[HSE06+rVV10 on r2SCAN+rVV10 geometries] one Na atom on free-standing monolayer 1H-MoS2 with one S vacancy in the upper face (remark: not checked against measurements): barrier to pass through the sheet from where it lands (from above) = 7.48 eV, barrier to pass through the sheet from where it lands (from below) = 7.19 eV
[RPBE on r2SCAN+rVV10 geometries] one Bi atom on free-standing monolayer 1H-WSe2 with two Se vacancies, one in each face and as close as they can be (remark: not checked against measurements): barrier to pass through the sheet from where it lands = 3.18 eV